Fe2Pt2PdNi [Cm] (+2.4% uniaxial strain along [100]) was studied in EAM (force field), where its atomic volume equals 12.9 Å^3/atom.